Simulation summary

zinc-blende GaAs in F-43m, Pt on Ga's site, charge -2, spin 1/2, about Cs symmetry; r²SCAN on HSE06 geometries; net spin on all the As atoms: 0.44 electrons; net spin on all the Ga atoms: 0.16 electrons; net spin on all the Pt atoms: 0.40 electrons